Simulation summary

Calculations on BeCdSe2 (space group Pmc21) with GGA-PBEsol yield a lowest zone-center optical phonon frequency (negative if imaginary) of 41.97 cm-1, an ε_∞ (isotropic average) of 6.918, a Tr(κ_L)/3 at room temperature of 8.893 W/(m·K), an average lattice thermal conductivity of the isotopically pure crystal at room temperature of 9.227 W/(m·K) and a static refractive index n(0) averaged over directions of 2.630.

Calculations on orthorhombic zinc silicate (space group No. 65) with SevenNet-0 (machine-learned potential) yield a lowest zone-center optical phonon frequency (negative if imaginary) of 80.84 cm-1.